Crystal	System	Method	Remark	Result
SiHMe3 adsorbed on bare bixbyite In2O3(111)	molecular adsorption, coverage 0.56 nm⁻²	r2SCAN+rVV10	at best metastable, as a reacted form is lower in r2SCAN+rVV10	Bader charge on the adsorbate (net, positive for electron loss) 0.03 e; adsorption-induced change in vacuum level, ΔE_vac -0.42 eV
Rh(CH2CHCCH2)Cp adsorbed on Rh(111)	-	rev-vdW-DF2	-	Bader charge on the adsorbate (net) -0.03 e; ΔΦ upon adsorption (1 adsorbate per 1.57 nm²) -0.99 eV; highest harmonic vibrational frequency of the adsorbate 3156 cm^-1
atomic C adsorbed on Si-terminated TiSi(210) (axes b < c < a)	-	rev-vdW-DF2	the surface itself rearranges	Bader charge on the adsorbate (net) -2.01 e; ΔΦ upon adsorption (1 adsorbate per 0.97 nm²) -0.09 eV; highest harmonic vibrational frequency of the adsorbate 859 cm^-1
CH3C on (110)-oriented tetragonal MoSi2 with a mixed Mo/Si terminating layer	-	rev-vdW-DF2	-	Bader charge on the adsorbate (net) -1.62 e; ΔΦ upon adsorption (1 adsorbate per 1.25 nm²) -0.12 eV; highest harmonic vibrational frequency of the adsorbate 2968 cm^-1
CH2CHCH adsorbed on Si-terminated Mo5Si3(110)	-	rev-vdW-DF2	-	Bader charge on the adsorbate (net) -1.41 e; ΔΦ upon adsorption (1 adsorbate per 1.01 nm²) -0.53 eV; highest harmonic vibrational frequency of the adsorbate 3040 cm^-1
RuCp2 adsorbed on bare C54-TiSi2(001)	molecular adsorption, coverage 0.64 nm⁻²	r2SCAN+rVV10	partly dissociated, with a bond stretched by over 18%; the thin slab distorts; the surface is metastable, as it has a lower form	Bader charge on the adsorbate (net, positive for electron loss) -0.97 e; adsorbate-induced work-function shift, Δφ -0.28 eV
adsorbed SOCl2 on a bare monoclinic ZrO2 (-111) surface	molecular adsorption, coverage 0.75 nm⁻²	r2SCAN+rVV10	at best metastable, as a reacted form is lower in r2SCAN+rVV10	Bader charge on the adsorbate (net, positive for electron loss) -0.24 e; adsorption-induced change in vacuum level, ΔE_vac 1.22 eV
HCO adsorbed on Ru(10-15) precovered with 0.6 cymene per nm²	1.69 nm² cell, cymene: p-cymene	rev-vdW-DF2	the search may have missed a lower arrangement of the layer	Bader charge on the adsorbate (net) -0.85 e; ΔWF on adsorption 0.02 eV; highest harmonic vibrational frequency of the adsorbate 1942 cm^-1